Calculated properties

According to HSE06+D3(BJ), a neutral W vacancy (6-fold site) in Ta2W2S7Te (space group P1) (24-atom cell, from the pure elements) (remark: doubtful: it includes the strain energy of another functional's geometry) has a formation energy of 4.99 eV.
At the rev-vdW-DF2 level, orthorhombic Sc4Te3SeCl4 (space group No. 42) shows an energy of mixing from ScSeCl and ScTeCl in the Pmmn structure of 9.467 meV/atom.
At the SCAN+rVV10 level, the (001) surface of low cristobalite (silicon dioxide) (12.3 Å film) shows an electron affinity of 4.10 eV. Experiment gives SiO2 (phase not stated) an electron affinity of 0.9 eV.
According to MS-B86bl, the tetragonal FeCoPtNi(100) surface (space group No. 119) (7.3 Å film) has a magnetic moment of 1.54 μB/atom.
According to MACE-MPA-0 (machine-learned potential), monoclinic Mn2Ag2AlS6 (space group No. 12) has a bulk modulus of 45 GPa.
At the DFT-LDA level, S substituting for Cl in orthorhombic CrFCl2 (space group No. 71) (1 in 16) shows a calculated gap between filled and empty levels of 0.274 eV.
According to r2SCAN+D3(BJ), monoclinic BiSbS3 (space group No. 12) has a volume of 25.4 Å³/atom.
At the HSE level, tetragonal TiV3Ru8Ni4 (space group No. 139) shows a density of states within about 0.4 eV of the Fermi level of 0.623 states/eV per atom, a highest zone-centre vibration of the computed cell of 268.4 cm⁻¹ and an energy of mixing from VRu2Ni and TiRu2Ni in the P4/mmm structure of 0.084 meV/atom.
According to r2SCAN+SOC, the tetragonal Nb2Rh(101) surface (space group No. 140) (8.0 Å film) (remark: doubtful: it includes the strain energy of another functional's geometry) has a surface energy of 2.52 J/m2.
According to vdW-DF-cx, Ti3Ta2NbRu6 (space group P4mm) has a density of states within about 0.4 eV of the Fermi level of 1.079 states/eV per atom.
According to GGA-PBEsol, the orthorhombic Au4Ag3(010) surface (space group No. 71) (10.2 Å film) has a density of states within about 0.2 eV of the Fermi level of 0.280 states/eV per atom.
At the HSE12 level, a two-dimensional structure of monoclinic ordered Hf0.5Ti0.5Se2 (space group No. 12) (1 layer) (remark: doubtful: this k-mesh is coarse for a metal) shows an electron affinity of 5.05 eV.
At the GGA-PBEsol level, Bi substituting for Sb (next to 4 Ca and 8 Sb) in CaSb2 (space group Fddd) (1 in 16) (remark: doubtful) shows a density of states within about 0.4 eV of the Fermi level of 0.323 states/eV per atom.
According to GGA-PBEsol, CaAgBi (space group Pnma) has a volume of 25.6 Å³/atom.
According to r²SCAN, cubic Ti4Au4AlTl3 (space group No. 215) has a transverse speed of sound in a polycrystal of 1.930 km/s and an elastic Debye temperature of 235.3 K.
At the MS-B86bl level, a neutral Ne interstitial in rhombohedral K3YCl6 (space group No. 148) (30-atom cell, from the pure elements) (remark: doubtful: it includes the strain energy of another functional's geometry) shows a formation energy of 0.27 eV.